DFT results

| compound | symmetry | system | method | computed energy band gap [eV] | experiment |
|---|---|---|---|---|---|
| 15R-SiC | R3m | +1.6% biaxial strain in the (11-20) plane, other dimensions held | vdW-DF3-opt2 | 1.84 | unstrained SiC (15R, R3m): band gap 3.02 eV (0 K) |